Crystal & Symmetry & Case & Functional & Remark & Result \\
\hline
a-InGaZnO₄ model prepared by cooling at 3 K/ps & - & O atom (bonded to 1 In, 1 Ga and 2 Zn at 1.87 to 2.18 Å), defect-free, quenched sample 6 & HSE06 on r²SCAN geometries & such values missed their lab check; a learned potential made the glass & ¹⁷O NMR quadrupolar coupling parameter C_Q -2.37 MHz \\
sapphire (Al₂O₃) & - & magnesium–carbon defect pair (MgAl–CAl), charge -1, C1 symmetry, local vibrational mode: the highest of 2, mainly a stretch of O-C & HSE06 at r²SCAN's lattice & its lab check passed, but had no case like this & ω_harm 1181 cm^-1 \\
adsorbate-free TiN(111) ending in a top layer of Ti & - & etch step HF(g) → F (on 3 Ti) + H (on 3 Ti) (HF breaking its H-F bond), 0.93 nm² cell & r²SCAN+rVV10 & its electronic state is in doubt; r2SCAN+rVV10's magnetism here may be an artefact & F-H separation at the saddle point (bond broken in the reaction) 1.08 Å; lower bound on the imaginary-mode wavenumber of the transition state 439 cm^-1 \\
Ru & P6₃/mmc & ordered alloy with tellurium at a site fraction x = 1/16 on the ruthenium sublattice, neutral Ru15Te cell of symmetry P-6m2, in tension along [0001], other stresses relaxed & r²SCAN & run without spin, though a magnetic state lies lower at the highest stress & true stress at 11.2% tensile strain 33.4 GPa; true stress at 12.5% tensile strain 32.4 GPa; true stress at 15% tensile strain 30.3 GPa \\